Computed values

| formula | case | theory | remark | ²⁷Al CQ [MHz] | EFG asymmetry (Vxx − Vyy)/Vzz | site spin magnetisation (Voronoi-cell integration) [electrons] | Ns↑ − Ns↓ in the atom's PAW sphere [electrons] | spin-up minus spin-down p occupation in the atom's PAW sphere [electrons] | d contribution to the site's PAW-sphere spin magnetisation [electrons] |
|---|---|---|---|---|---|---|---|---|---|
| alpha-Al2O3 | N interstitial, charge +2, spin 1/2, about C1 symmetry, nucleus: Al with 6 O at 1.81 to 2.03 Å, 2.55 Å from the atom with the most spin | HSE | a lower, rearranged state exists | 4.08 | 0.30 | 0.007 | 0.003 | 0.004 | 0.002 |